Calculated properties

We ran GGA-PBEsol on a (1 0 0) slab of ScZn2Ga2 (I4/mmm, #139) (5.9 Å thick film) (remark: doubtful) and found that its density of states within about 0.2 eV of the Fermi level is 0.860 states/eV per atom. We ran r²SCAN on a (11-20) slab of RhPt3 (R-3m, #166) (4.1 Å thick film) and found that its work function is 5.1 eV. We ran HSE12s on a (11-20) slab of Ti3WRu4 (R-3m, #166) (10.8 Å thick film) and found that its calculated band gap is 0.0 eV. When a Pd(Pt) center in Ir3Pt (P4/mmm, #123) (1 in every 8 substituted) is calculated with GGA-PBEsol, the density of states within about 0.4 eV of the Fermi level is 1.044 states/eV per atom.